First-principles data

With PBE, we obtain for ordered Mg0.75Zn0.25O (P4/mmm) (biaxially strained by +1.6% in the (001) plane) a unit-cell edge length a of 4.341 Å and a unit-cell parameter c of 4.220 Å.
Calculations on Cd5HgS3Te3 (P3m1) with PBEsol yield a unit-cell edge length a of 4.346 Å and a unit-cell parameter c of 21.42 Å.